When the (101) face of NiPdSn₄ (space group P4/mmm) (14.6 Å film) is calculated with HISS, the density of states within about 0.2 eV of the Fermi level is 0.331 states/eV per atom.
We ran r²SCAN on a freestanding sheet of Mo₂NbS₂Se₄ (space group Cm) (2 layers) and found that its density of states within about 0.2 eV of the Fermi level is 0.422 states/eV per atom.
We ran r²SCAN on the (001) face of Nb₂TaW₈ (space group C2/m) (13.7 Å film) and found that its density of states within about 0.2 eV of the Fermi level is 0.661 states/eV per atom.
We ran rev-vdW-DF2 on La₄OSn₂ (space group I4/mmm) and found that its density of states within about 0.2 eV of the Fermi level is 1.206 states/eV per atom.
We ran HSE06 on the (100) surface of V2Mo5 (space group C2/m) (9.6 Å film) and found that its density of states within about 0.2 eV of the Fermi level is 0.659 states/eV per atom.
We ran LDA on the (100) surface of Cu2Ru3O8 (space group C2/m) (4.7 Å film) and found that its density of states within about 0.2 eV of the Fermi level is 0.770 states/eV per atom, its spin polarisation near the Fermi level is -25.33 % and its largest spin moment on one atom is 0.640 μB.
When Ca₄Mg (space group P-42₁c) is calculated with r²SCAN, the density of states within about 0.2 eV of the Fermi level is 1.075 states/eV per atom.
When Mg₃Rh₄V (space group R-3m) is calculated with rev-vdW-DF2, the density of states within about 0.2 eV of the Fermi level is 0.445 states/eV per atom.